Calculated properties

LiCu5Pt6O12 [P2/m], (013) surface / r2SCAN meta-GGA (remark: on (013), with the saddle 1.15 eV below the gas) / barrier to splitting gaseous H2O in r2SCAN: 0.00 eV
NNi₅ [Cmmm], (010)-oriented surface / r2SCAN meta-GGA (remark: on (010), O next to Ni, H to N) / barrier to splitting gaseous H2O in r2SCAN: 0.68 eV / barrier to splitting adsorbed H2O in r2SCAN: 0.88 eV / transition-state energy for splitting H2O in r2SCAN: 0.68 eV / energy of H2O's fragments side by side in r2SCAN: 0.48 eV
Nb3GeC2 [P63/mmc], (10-10) surface / r2SCAN meta-GGA (remark: on (10−10), O next to Nb, H to C and Nb) / barrier to splitting gaseous H2O in r2SCAN: 0.02 eV / barrier to splitting adsorbed H2O in r2SCAN: 0.74 eV / transition-state energy for splitting H2O in r2SCAN: 0.02 eV
S₄Sc₄Se [I4/m], (001)-oriented surface / r2SCAN meta-GGA (remark: on (001), O next to Sc, H to Se) / barrier to splitting gaseous H2O in r2SCAN: 0.30 eV / barrier to splitting adsorbed H2O in r2SCAN: 1.13 eV / transition-state energy for splitting H2O in r2SCAN: 0.3 eV / energy of H2O's fragments side by side in r2SCAN: 0.17 eV
B₆Co₄Fe₃Ni₁₆ [F4̄3m], (111)-oriented surface / r2SCAN meta-GGA (remark: on the Ni side of (111), O next to Fe, H to Co and Fe) / barrier to splitting gaseous H2O in r2SCAN: 0.15 eV / barrier to splitting adsorbed H2O in r2SCAN: 0.99 eV / transition-state energy for splitting H2O in r2SCAN: 0.15 eV
CuIrNbNi₄Te₂ [C2/m], (100)-oriented surface / r2SCAN meta-GGA (remark: on (100), next to Cu) / barrier to splitting gaseous H2O in r2SCAN: 1.76 eV / barrier to splitting adsorbed H2O in r2SCAN: 2.17 eV / transition-state energy for splitting H2O in r2SCAN: 1.76 eV / energy of H2O's fragments side by side in r2SCAN: 1.10 eV
Bi₂₉In₃₁O [Cm], (001)-oriented surface / r2SCAN meta-GGA (remark: on the InBi14 side of (001), with the saddle 0.33 eV below the gas) / barrier to splitting gaseous H2O in r2SCAN: 0.00 eV
In6Zr9N13 [P-3m1], (0001) surface / r2SCAN meta-GGA (remark: on the second side of (0001), next to In) / barrier to splitting gaseous H2O in r2SCAN: 1.55 eV / barrier to splitting adsorbed H2O in r2SCAN: 1.67 eV / transition-state energy for splitting H2O in r2SCAN: 1.55 eV / energy of H2O's fragments side by side in r2SCAN: 1.19 eV
CGaSnTi₂ [R3m], (0001)-oriented surface / r2SCAN meta-GGA (remark: on the Ga side of (0001), next to Ga) / barrier to splitting gaseous H2O in r2SCAN: 0.20 eV / barrier to splitting adsorbed H2O in r2SCAN: 0.66 eV / transition-state energy for splitting H2O in r2SCAN: 0.2 eV / energy of H2O's fragments side by side in r2SCAN: -0.71 eV
Au₂C₂Ta₂V [R3̄m], (0001)-oriented surface / r2SCAN meta-GGA (remark: on (0001), next to Au) / barrier to splitting gaseous H2O in r2SCAN: 1.33 eV / barrier to splitting adsorbed H2O in r2SCAN: 1.62 eV / transition-state energy for splitting H2O in r2SCAN: 1.33 eV / energy of H2O's fragments side by side in r2SCAN: 0.86 eV
AlPt₈ [Cmmm], (191)-oriented surface / r2SCAN meta-GGA (remark: on (191), with the saddle 0.32 eV below the gas) / barrier to splitting gaseous H2O in r2SCAN: 0.00 eV
PtRu₃ [R3̄m], (0001)-oriented surface / r2SCAN meta-GGA (remark: on (0001), next to Pt) / barrier to splitting gaseous H2O in r2SCAN: 1.06 eV / barrier to splitting adsorbed H2O in r2SCAN: 1.32 eV / transition-state energy for splitting H2O in r2SCAN: 1.06 eV / energy of H2O's fragments side by side in r2SCAN: 0.89 eV
Ni2Pt8Cu3Zn2Al [P4/mmm], (101) surface / r2SCAN meta-GGA (remark: on the NiPt4CuZnAl side of (101), with the saddle 0.12 eV below the gas) / barrier to splitting gaseous H2O in r2SCAN: 0.00 eV
B₂₄Ga₈Hf₂₄In₇ [P321], (0001)-oriented surface / r2SCAN meta-GGA (remark: on (0001), O next to In, H to Ga) / barrier to splitting gaseous H2O in r2SCAN: 0.66 eV / barrier to splitting adsorbed H2O in r2SCAN: 0.92 eV / transition-state energy for splitting H2O in r2SCAN: 0.66 eV / energy of H2O's fragments side by side in r2SCAN: -0.19 eV
Cu₇IrPd₁₂Pt₁₂ [P4/mmm], (111)-oriented surface / r2SCAN meta-GGA (remark: on the IrPd6Pt6Cu3 side of (111), O next to Ir, H to Pt) / barrier to splitting gaseous H2O in r2SCAN: 0.05 eV / barrier to splitting adsorbed H2O in r2SCAN: 0.80 eV / transition-state energy for splitting H2O in r2SCAN: 0.05 eV
AuCNbTa [R3̄m], (0001)-oriented surface / r2SCAN meta-GGA (remark: on (0001), next to Au) / barrier to splitting gaseous H2O in r2SCAN: 1.28 eV / barrier to splitting adsorbed H2O in r2SCAN: 1.56 eV / transition-state energy for splitting H2O in r2SCAN: 1.28 eV / energy of H2O's fragments side by side in r2SCAN: 0.82 eV
MgNi₂Pt₉Zn₄ [Pmmm], (101)-oriented surface / r2SCAN meta-GGA (remark: on the MgNiPt5Zn side of (101), with the saddle 0.01 eV below the gas) / barrier to splitting gaseous H2O in r2SCAN: 0.00 eV
HfBr3 [P63/mcm], (10-10) surface / r2SCAN meta-GGA (remark: on (10−10), O next to Hf, H to Br) / barrier to splitting gaseous H2O in r2SCAN: 0.82 eV / barrier to splitting adsorbed H2O in r2SCAN: 0.93 eV / transition-state energy for splitting H2O in r2SCAN: 0.82 eV / energy of H2O's fragments side by side in r2SCAN: -0.10 eV
Al₂Au₆Hf₇N₅ [Cm], (001)-oriented surface / r2SCAN meta-GGA (remark: on the second side of (001), next to Au) / barrier to splitting gaseous H2O in r2SCAN: 1.37 eV / barrier to splitting adsorbed H2O in r2SCAN: 1.66 eV / transition-state energy for splitting H2O in r2SCAN: 1.37 eV
Ni2Ga3 [P-3m1], (01-11) surface / r2SCAN meta-GGA (remark: on (01−11), O next to Ga, H to Ni) / barrier to splitting gaseous H2O in r2SCAN: 0.26 eV / barrier to splitting adsorbed H2O in r2SCAN: 0.73 eV / transition-state energy for splitting H2O in r2SCAN: 0.26 eV / energy of H2O's fragments side by side in r2SCAN: -0.42 eV
CoCuRu [P3m1], (0001)-oriented surface / r2SCAN meta-GGA (remark: on the first side of (0001), next to Cu) / barrier to splitting gaseous H2O in r2SCAN: 0.78 eV / barrier to splitting adsorbed H2O in r2SCAN: 1.09 eV / transition-state energy for splitting H2O in r2SCAN: 0.78 eV / energy of H2O's fragments side by side in r2SCAN: -0.50 eV
Nb₄Rh₁₇Te₄ [Amm2], (001)-oriented surface / r2SCAN meta-GGA (remark: on the Rh side of (001), next to Rh) / barrier to splitting gaseous H2O in r2SCAN: 1.08 eV / barrier to splitting adsorbed H2O in r2SCAN: 1.38 eV / transition-state energy for splitting H2O in r2SCAN: 1.08 eV / energy of H2O's fragments side by side in r2SCAN: 0.62 eV
Ni₆TaTe₂ [Cmmm], (010)-oriented surface / r2SCAN meta-GGA (remark: on (010), next to Ni) / barrier to splitting gaseous H2O in r2SCAN: 1.24 eV / barrier to splitting adsorbed H2O in r2SCAN: 1.62 eV / transition-state energy for splitting H2O in r2SCAN: 1.24 eV / energy of H2O's fragments side by side in r2SCAN: 1.14 eV
Pt₃Si [P4/nmm], (001)-oriented surface / r2SCAN meta-GGA (remark: on the second side of (001), with the saddle 0.21 eV below the gas) / barrier to splitting gaseous H2O in r2SCAN: 0.00 eV
Cd₄Pt [Im3̄m], (211)-oriented surface / r2SCAN meta-GGA (remark: on (211), with the saddle 0.02 eV below the gas) / barrier to splitting gaseous H2O in r2SCAN: 0.00 eV
Th2As3S [P21/m], (001) surface / r2SCAN meta-GGA (remark: on (001), with the saddle 0.09 eV below the gas) / barrier to splitting gaseous H2O in r2SCAN: 0.00 eV
Fe7Ni16B6 [F-43m], (111) surface / r2SCAN meta-GGA (remark: on the FeNi side of (111), with the saddle 0.16 eV below the gas) / barrier to splitting gaseous H2O in r2SCAN: 0.00 eV
Al₅Rh₆Zn [Immm], (001)-oriented surface / r2SCAN meta-GGA (remark: on the Rh2ZnAl side of (001), nearest to Al and Rh) / barrier to splitting gaseous H2O in r2SCAN: 0.16 eV / barrier to splitting adsorbed H2O in r2SCAN: 0.55 eV / transition-state energy for splitting H2O in r2SCAN: 0.16 eV / energy of H2O's fragments side by side in r2SCAN: -0.90 eV
Ni₂P [Fm3̄m], (111)-oriented surface / r2SCAN meta-GGA (remark: on (111), nearest to Ni) / barrier to splitting gaseous H2O in r2SCAN: 1.02 eV / barrier to splitting adsorbed H2O in r2SCAN: 1.46 eV / transition-state energy for splitting H2O in r2SCAN: 1.02 eV / energy of H2O's fragments side by side in r2SCAN: 0.93 eV
CaNi₇Pt₅₆ [Fm3̄m], (111)-oriented surface / r2SCAN meta-GGA (remark: on the CaNi3Pt12 side of (111), with the saddle 0.17 eV below the gas) / barrier to splitting gaseous H2O in r2SCAN: 0.00 eV
Au₂Nb₂ReRu [Pmma], (100)-oriented surface / r2SCAN meta-GGA (remark: on (100), with the saddle 0.51 eV below the gas) / barrier to splitting gaseous H2O in r2SCAN: 0.00 eV
LiSi8As3 [P21/m], (001) surface / r2SCAN meta-GGA (remark: on (001), with the saddle 0.51 eV below the gas) / barrier to splitting gaseous H2O in r2SCAN: 0.00 eV